Simulation summary

formula; space group; system; theory; remark; result
dimerized Si(100)-(2×1) slab with one Si–OH and one Si–H bond per dimer (all Si–OH on the same side of the row); -; band of the bend of OH bonded to Si (one mode per cell) at the reacting site after the step O-H* + MoO2Cl2 → O-MoO2Cl* + HCl, 1.2 nm² surface cell; rev-vdW-DF2; "not checked against measurements; the product may have lower forms"; per-cell infrared absorption intensity for light polarized normal to the surface 100 km/mol
gaseous CF3Cl⁺; -; doublet, cation of: chlorotrifluoromethane; ωB97X-D3(BJ); -; "zero-point vibrational energy 0.396 eV; min. harmonic vib. freq. 102 cm^-1; highest normal-mode frequency (harmonic) 1605 cm^-1"
alpha-quartz SiO2; P3221; Mg on Si's site next to interstitial H, charge 0, spin 1/2, about C1 symmetry; DFT-HSE06; -; "total net spin on hydrogen atoms 0.00 electrons; total net spin on magnesium atoms -0.01 electrons; total net spin on oxygen atoms 1.01 electrons; total net spin on silicon atoms 0.00 electrons"
layer of atomic chlorine adsorbed on silicon-terminated C49-TiSi2(021) (cell axes ordered a < c < b); -; supercell area of 1.36 nm²; rev-vdW-DF2; "not checked against measurements; the surface itself rearranges"; ΔEf per adsorbate at 8.8 nm^-2 vs. Cl2(g), mean -2.04 eV
electron-impact dissociative attachment of AsHI gas forming AsI and H⁻; -; -; r2SCAN-D4//ωB97X-D3(BJ); not checked against measurements; thermochemical threshold at 0 K 2.04 eV
near-interface V_O, SiO2 on Si-strained Si0.75Ge0.25(110); -; SiO2 (amorphous), 4.7 Å in from interface 2, site with silicon coordination 2, μe at the Si0.75Ge0.25 valence band top, energy referred to O2 molecules; DFT-r2SCAN; "one site in one model; not checked against measurements"; "formation energy of the defect with charge q = +2 8.18 eV; formation energy of the defect with charge q = +1 8.15 eV; formation energy of the defect with charge q = 0 5.22 eV"
gaseous CoOF2; -; name: difluorooxocobalt; B2GP-PLYP-D3(BJ)//ωB97X-D3(BJ); the doublet is spin-contaminated, so the true gap may differ much; change in electronic energy from quartet to doublet 1.88 eV
amorphous HfO2 with 6.7 OH per nm²; -; "reaction Hf(NMe2)4 → HfC8H24N4(H)* (in which the surface's O-H bond parts, with what it took from the surface in brackets; Hf(NMe2)4 = tetrakis(dimethylamido)hafnium) at a full inhibitor layer of CF3COOH (bound by CF3COOH + OH* → C2O2F3* + H2O; 4.2 per nm²), less one molecule per cell,, 1.19 nm² cell, gas at 10 Pa"; transition-state theory on ωB97M-V//r2SCAN+rVV10; "not checked against measurements; from a constrained structure, not a true saddle; one patch of a glass that a learned potential made; with estimated vibrations"; log10 of the first-order rate constant for reaction of the adsorbed species, in s⁻¹, at 250 °C 8.1
Sr-doped polar orthorhombic HfO2 (Pca2₁) with Sr on 6.25% of cation sites and charge-compensating vacancies on 3.12% of O sites; -; (001) film, -2% biaxial strain, Hf30Sr2O62 SQS cell, single domain, axis 1 = long axis, axis 3 ∥ P (fluorite reference); DFT-PBEsol; not checked against measurements; "piezoelectric modulus e33 -0.87 C m⁻²; piezoelectric modulus e31 -0.72 C m⁻²; piezoelectric modulus e32 -1.65 C m⁻²; piezoelectric modulus e15 -0.04 C m⁻²; piezoelectric modulus e24 0.59 C m⁻²"
SiCl4 adsorbed on bare Ge(111), with adatoms and rest atoms (2×2); -; coverage 0.60 per nm², intact; r2SCAN+rVV10; at best metastable, as a reacted form is lower in r2SCAN+rVV10; "slab deformation energy 0.00 eV; deformation energy of the adsorbate 0.00 eV; ΔE_int of the deformed adsorbate and slab -0.48 eV; nonlocal correlation contribution to the adsorption energy (dispersion) -0.32 eV; change in vibrational zero-point energy (ZPE) due to adsorption 0.01 eV; highest harmonic wavenumber of the adsorbate 613 cm^-1"
gas-phase reaction SnH3I → SnH2 + HI; -; -; transition-state theory on PBE0-D3(BJ); "not checked against measurements; the saddle lies below the separated products"; "log10[k∞(200 °C)/s⁻¹] -4.6; log10[k∞(300 °C)/s⁻¹] -1.4; log10[k∞(400 °C)/s⁻¹] 0.9"
neutral Zr atom interacting with a second neutral Zr atom in vacuum; -; lowest electronic state found, relative to the separated-atom limit; scalar-relativistic Hartree-Fock; not checked against measurements; "pair potential V(r) at r = 0.8 Å 498.9 eV; pair potential V(r) at r = 0.9 Å 317.2 eV; pair potential V(r) at r = 1 Å 203.7 eV; pair potential V(r) at r = 1.1 Å 130.6 eV; pair potential V(r) at r = 1.2 Å 84.55 eV; pair potential V(r) at r = 1.3 Å 54.71 eV"